DFT results

Rb2NiCl5 in I4mm was studied in HSE06 hybrid DFT, where its G_VRH equals 5.70 GPa, its polycrystalline Young's modulus (Hill) equals 14.64 GPa, its elastic stiffness coefficient c11 equals 18.16 GPa, its elastic stiffness coefficient c12 equals 7.13 GPa, its elastic stiffness coefficient c13 equals 8.68 GPa and its elastic stiffness coefficient c33 equals 16.99 GPa.
Co3Pd2 in P-3m1, trigonal was studied in DFT-LDA (remark: doubtful: it includes the strain energy of another functional's geometry), where its E_f equals 0.3 eV per atom.
Within DFT-LDA, C3H9ClSn in P21/m, monoclinic (at 2 GPa) (remark: doubtful) is found to have a mh* (harmonic average over directions) of 2.293 mₑ.
Within DFT (PBEsol), Hf2WSi2Ge in Cmmm (remark: doubtful: it relaxed to a cell whose proportions differ from the given one's by over 8%) is found to have a mean density of states in a window of roughly ±0.2 eV centred on EF of 0.543 states/eV per atom.